Compound	System	Method	Remark	Result
clean (111) surface of aluminum	W atom (in F5W; bonded to 5 F, and to Al of the surface) of the adsorbed product of the step WF6 → WF5* + F*, at a coverage of 0.91/nm²	r²SCAN ΔSCF on r²SCAN+rVV10 geometries	not checked against measurements; the product may have lower forms; less sure for a transition metal in a compound	shift in W 4f7/2 core ionisation energy (binding energy plus adsorbate-free surface work function) relative to tungsten attached to 6 F in WF6 gas -8.99 eV; W 4f7/2 binding-energy shift excluding final-state relaxation, with the pre-adsorption surface work function added (reference: W bonded to 6 F in gas-phase WF6) -4.31 eV; final-state (FS) term of the W 4f7/2 CLS (ref. W bound to 6 F in WF6 gas, adsorbate-free surface WF added) -4.68 eV
hydroxylated MgO(111) surface with 13.1 bridging OH groups per nm²	W atom (bonded to 6 F, and to O of the surface) of intact adsorbed WF6, at a coverage of 1.09/nm²	HSE06 ΔSCF on r²SCAN+rVV10 geometries	not checked against measurements; at best metastable, as a reacted form is lower; a bond of the surface opens; less sure, as electrons probably drifted into a level that the hole pulls down; less sure for a transition metal in a compound	W 4f7/2 CLS relative to W coordinated to 6 F in an isolated WF6 molecule -6.45 eV